* HgTe2Zn (space group R3m, #160): PBEsol volume 31.2 Å^3/atom
* O4RuTi (space group P-42_1m, #113): r2SCAN volume 10.5 Å^3/atom